{"compound": "adsorbate-free Ir(111)", "system": "F atom (bonded to Mo, and to Ir of the surface; one of 3 alike) of intact adsorbed MoF6, surface coverage 0.98 nm⁻²", "method": "RPBE ΔSCF on r2SCAN+rVV10 geometries", "remark": "its lab check passed, but had no case like this; partly dissociated, with a bond stretched by over 18%", "fluorine 1s electron binding energy below the Fermi level after calibration against a single experimental peak [eV]": 682.98}
{"compound": "NiAl(110) (clean surface)", "system": "F atom (bonded to C; one of 3 alike) of intact adsorbed CF3COOH, surface coverage 1.08 nm⁻²", "method": "r2SCAN ΔSCF on r2SCAN+rVV10 geometries", "remark": "its lab check passed, but had no case like this", "fluorine 1s electron binding energy below the Fermi level after calibration against a single experimental peak [eV]": 687.48}
{"compound": "hydrogen-passivated Si(110) surface with one H per outermost Si atom", "system": "F atom (in CHF2; bonded to C; one of 2 alike) of reacted CF2 (turned into CHF2 (with H from the slab, on Si)), surface coverage 0.80 nm⁻²", "method": "PBEsol ΔSCF on r2SCAN+rVV10 geometries", "remark": "other products may be lower", "binding energy Eb of the fluorine 1s level with respect to the vacuum level of the surface without adsorbates (calibrated to one measured line) [eV]": 691.16}
{"compound": "Si₃N₄ (amorphous, 4.3 NH₂ + 4.3 NH per nm²)", "system": "F atom (in F5Mo; bonded to Mo; F-Mo 1.92 Å) of reacted MoF6 (split into F5Mo (on N) and F (on Si)), surface coverage 0.86 nm⁻²", "method": "HSE06 ΔSCF on r2SCAN+rVV10 geometries", "remark": "its lab check passed, but had no case like this; one small patch, and a learned potential made the glass; the surface is metastable, as it has a lower form; other products may be lower; less sure, as electrons probably drifted into a level that the hole pulls down", "binding energy Eb of the fluorine 1s level with respect to the vacuum level of the surface without adsorbates (calibrated to one measured line) [eV]": 687.41}
{"compound": "fluorinated monoclinic HfO2(-111), with 18.3 F per nm²", "system": "surface F atom (bonded to 2 Hf; 3.0 Å below the adsorbate-free surface's top heavy atom) beside intact adsorbed acetylacetone (enol), coverage 0.76 per nm²", "method": "PBEsol ΔSCF on r2SCAN+rVV10 geometries", "remark": "its lab check passed, but had no case like this; the surface is metastable, as it has a lower form; a bond of the surface opens", "binding energy Eb of the fluorine 1s level with respect to the vacuum level of the surface without adsorbates (calibrated to one measured line) [eV]": 693.13}
{"compound": "clean monoclinic ZrO₂(-111) surface", "system": "F atom (bonded to 2 Zr of the surface) of reacted F2 (split into 2 × F (on Zr)), surface coverage 0.75 nm⁻²", "method": "r2SCAN ΔSCF on r2SCAN+rVV10 geometries", "remark": "its lab check passed, but had no case like this; other products may be lower", "binding energy Eb of the fluorine 1s level with respect to the vacuum level of the surface without adsorbates (calibrated to one measured line) [eV]": 689.71}
{"compound": "amorphous Al2O3 on amorphous InGaZnO4", "system": "added F atom (bonded to 1 Al at 1.73 Å and 1 In at 2.30 Å with an angle of 117°; 2.3 Å into the amorphous Al2O3 from the interface) at an O vacancy with added F (charge +1; 2.3 Å into the amorphous Al2O3 from the interface) in a stack", "method": "PBEsol ΔSCF on HSE06 geometries", "remark": "atoms' shifts narrowly missed their lab check; one small model of the interface", "F 1s binding energy relative to the valence band maximum of amorphous InGaZnO₄, calibrated to one measured peak [eV]": 684.27}
{"compound": "amorphous Al2O3 with 7.2 OH per nm²", "system": "F atom (in a molecule with no bond to the surface; bonded to C; one of 3 alike) of intact adsorbed CF3COOH, coverage 0.90 per nm²", "method": "HSE06 ΔSCF on r2SCAN+rVV10 geometries", "remark": "its lab check passed, but had no case like this; one small patch, and a learned potential made the glass; the surface is metastable, as it has a lower form; at best metastable, as a reacted form is lower", "binding energy Eb of the fluorine 1s level with respect to the vacuum level of the surface without adsorbates (calibrated to one measured line) [eV]": 693.63}
{"compound": "adsorbate-free Ru(0001)", "system": "F atom (in F3S; bonded to S; F-S 1.69 Å) of reacted SF4 (split into F3S (on Ru) and F (on Ru)), surface coverage 0.99 nm⁻²", "method": "r2SCAN ΔSCF on r2SCAN+rVV10 geometries", "remark": "its lab check passed, but had no case like this; other products may be lower", "fluorine 1s electron binding energy below the Fermi level after calibration against a single experimental peak [eV]": 683.68}
{"compound": "RuAl(110) (clean surface)", "system": "F atom (bonded to Al and Ru of the surface) of reacted WF6 (split into F4W (on Al and Ru) and 2 × F (on Al and Ru)), surface coverage 1.00 nm⁻²", "method": "r2SCAN ΔSCF on r2SCAN+rVV10 geometries", "remark": "its lab check passed, but had no case like this; other products may be lower", "fluorine 1s electron binding energy below the Fermi level after calibration against a single experimental peak [eV]": 684.22}
{"compound": "amorphous SiO2 with 4.1 OH per nm²", "system": "F atom (bonded to O of the surface) of reacted F2 (split into F (on Si) and FHO (with OH from the slab, with no bond to the surface)), coverage 0.69 per nm²", "method": "r2SCAN ΔSCF on r2SCAN+rVV10 geometries", "remark": "its lab check passed, but had no case like this; one small patch, and a learned potential made the glass; the surface is metastable, as it has a lower form; other products may be lower; less sure, as electrons probably drifted into a level that the hole pulls down", "binding energy Eb of the fluorine 1s level with respect to the vacuum level of the surface without adsorbates (calibrated to one measured line) [eV]": 692.82}
{"compound": "pristine CoSi₂(111) terminated by a complete Si–Co–Si triple layer", "system": "F atom (bonded to Si of the surface; one of 2 alike) of reacted F2 (split into 2 × F (on Si)), surface coverage 0.91 nm⁻²", "method": "PBEsol ΔSCF on r2SCAN+rVV10 geometries", "remark": "its lab check passed, but had no case like this; other products may be lower", "fluorine 1s electron binding energy below the Fermi level after calibration against a single experimental peak [eV]": 684.85}
{"compound": "Mo(110)-(2×1) with 0.5 ML of O in threefold hollow sites", "system": "F atom (bonded to 3 Mo of the surface) of reacted HF (split into F (on Mo) and H (on Mo)), surface coverage 0.89 nm⁻²", "method": "r2SCAN ΔSCF on r2SCAN+rVV10 geometries", "remark": "its lab check passed, but had no case like this; other products may be lower", "fluorine 1s electron binding energy below the Fermi level after calibration against a single experimental peak [eV]": 684.73}
{"compound": "fluorinated MgO(111), with 13.1 bridging F per nm²", "system": "surface F atom (bonded to 3 Mg; level with the surface's top heavy atom; one of 12 alike)", "method": "HSE06 ΔSCF on r2SCAN+rVV10 geometries", "remark": "its lab check passed, but had no case like this", "vacuum-referenced F 1s core-level binding energy calibrated against one experimental peak [eV]": 692.09}
{"compound": "clean C54 TiSi₂(001) surface", "system": "F atom (bonded to C; F-C 1.35 Å; one of 2 alike) of intact adsorbed hexafluorobutadiene, surface coverage 0.64 nm⁻²", "method": "PBEsol ΔSCF on r2SCAN+rVV10 geometries", "remark": "its lab check passed, but had no case like this; the thin slab distorts; the surface is metastable, as it has a lower form; at best metastable, as a reacted form is lower", "fluorine 1s electron binding energy below the Fermi level after calibration against a single experimental peak [eV]": 687.16}
{"compound": "fluorinated anatase TiO2(101), with 5.2 terminal F and 5.2 bridging F per nm²", "system": "surface F atom (bonded to Ti; level with the surface's top heavy atom; one of 6 alike)", "method": "r2SCAN ΔSCF on r2SCAN+rVV10 geometries", "remark": "its lab check passed, but had no case like this", "vacuum-referenced F 1s core-level binding energy calibrated against one experimental peak [eV]": 691.17}
{"compound": "adsorbate-free Cu(111)", "system": "F atom (bonded to C; one of 3 alike) of intact adsorbed CF3, surface coverage 1.14 nm⁻²", "method": "RPBE ΔSCF on r2SCAN+rVV10 geometries", "remark": "its lab check passed, but had no case like this", "fluorine 1s electron binding energy below the Fermi level after calibration against a single experimental peak [eV]": 685.87}
{"compound": "pristine surface of amorphous InGaZnO₄", "system": "F atom (in a molecule with no bond to the surface; bonded to Cl; 0.4 Å above the adsorbate-free surface's top heavy atom) of intact adsorbed ClF3, surface coverage 0.86 nm⁻²", "method": "PBEsol ΔSCF on r2SCAN+rVV10 geometries", "remark": "its lab check passed, but had no case like this; one small patch, and a learned potential made the glass; partly dissociated, with a bond stretched by over 18%; at best metastable, as a reacted form is lower; less sure, as electrons probably drifted into a level that the hole pulls down", "binding energy Eb of the fluorine 1s level with respect to the vacuum level of the surface without adsorbates (calibrated to one measured line) [eV]": 691.34}
{"compound": "fluorinated wurtzite ZnO(10-10), with 11.9 F per nm²", "system": "surface F atom (bonded to Hf of the adsorbate; level with the adsorbate-free surface's top heavy atom) beside reacted HfCl4 (split into Cl3Hf (on F, O and Zn) and Cl (on Zn)), surface coverage 0.75 nm⁻²", "method": "HSE06 ΔSCF on r2SCAN+rVV10 geometries", "remark": "its lab check passed, but had no case like this; the surface is metastable, as it has a lower form; other products may be lower", "binding energy Eb of the fluorine 1s level with respect to the vacuum level of the surface without adsorbates (calibrated to one measured line) [eV]": 691.72}
{"compound": "nitrided SiO2 on Si(001)", "system": "added F atom (bonded to 1 Si at 1.64 Å; 1.5 Å into the Si from the interface) at a regular Si-Si bond with added 2 F (charge 0; 1.3 Å into the Si from the interface) in a stack", "method": "PBEsol ΔSCF on HSE06 geometries", "remark": "atoms' shifts narrowly missed their lab check; one small model of the interface", "F 1s core-electron binding energy (CEBE) from the Si VBM, anchored to one measured line [eV]": 685.61}
{"compound": "pristine (010) facet of Pnma NiSi (smallest lattice constant b)", "system": "F atom (bonded to C; one of 3 alike) of intact adsorbed CF3COOH, surface coverage 0.89 nm⁻²", "method": "r2SCAN ΔSCF on r2SCAN+rVV10 geometries", "remark": "its lab check passed, but had no case like this; the thin slab distorts; the surface is metastable, as it has a lower form; at best metastable, as a reacted form is lower", "fluorine 1s electron binding energy below the Fermi level after calibration against a single experimental peak [eV]": 687.75}
{"compound": "AlN(0001) surface with 3/4 of the topmost Al atoms terminated by NH₂ and the remaining 1/4 by NH₃", "system": "F atom (bonded to Al of the surface; accepting an H bond from N) of reacted XeF2 (split into Xe (with no bond to the surface), F (with no bond to the surface) and F (on Al)), surface coverage 1.00 nm⁻²", "method": "HSE06 ΔSCF on r2SCAN+rVV10 geometries", "remark": "its lab check passed, but had no case like this; the slab has an unscreened polarization field; the slab's own field lowers the top's lines by roughly 0.55 eV against the substrate's; other products may be lower", "binding energy Eb of the fluorine 1s level with respect to the vacuum level of the surface without adsorbates (calibrated to one measured line) [eV]": 688.66}
{"compound": "gaseous chlorine trifluoride (ClF3)", "system": "F atom (bonded to Cl; F-Cl 1.61 Å), isolated molecule", "method": "PBEsol ΔSCF on r2SCAN+rVV10 geometries", "vacuum-referenced F 1s core-level binding energy calibrated against one experimental peak [eV]": 694.64, "F 1s core-electron binding energy shift (ΔCEBE) relative to F bound to H in an isolated HF molecule [eV]": 0.33}
{"compound": "bare W(110)", "system": "F atom (in F3Si; bonded to Si) of reacted SiF4 (split into F3Si (on W) and F (on W)), coverage 0.88 per nm²", "method": "r2SCAN ΔSCF on r2SCAN+rVV10 geometries", "remark": "its lab check passed, but had no case like this; other products may be lower", "fluorine 1s electron binding energy below the Fermi level after calibration against a single experimental peak [eV]": 685.84}